Compound & Theory & Remark & log10(k$_d$/s⁻¹) for desorption at 200 °C & log10(k$_d$/s⁻¹) for desorption at 300 °C & log10(k$_d$/s⁻¹) for desorption at 400 °C \\
\hline
CH$_3$Br adsorbed on the Mo (321) facet & detailed balance with unit sticking on r2SCAN+rVV10//rev-vdW-DF2 & the same calculation in rev-vdW-DF2 missed its lab check on binding energies & 3.0 & 5.0 & 6.4 \\